| crystal | symmetry | method | remark | enthalpy of formation [eV per atom] | observed |
|---|---|---|---|---|---|
| Ba3ZrTi2O9 | Amm2 | DFT-PBEsol | - | -3.27 | - |
| CaF2-type nickel disilicide | - | DFT-PBEsol | - | -0.44 | formation enthalpy = -85.8 kJ/mol |
| CSiO4 | P21 | DFT-PBE | - | -1.77 | - |
| KLaHf2O6 | Amm2 | SCAN | doubtful: it includes the strain energy of another functional's geometry | -3.66 | - |
| Zn4CdS5 | I-4m2 | DFT-PBEsol | - | -0.77 | - |
| Ba2OI2 | Cmmm | DFT-r2SCAN | doubtful: it includes the strain energy of another functional's geometry | -2.34 | - |
| InAl3N4 | P3m1 | DFT-PBE | doubtful: it includes the strain energy of another functional's geometry | -0.93 | - |
| GaBN2 | P3m1 | AM05 | - | -0.69 | - |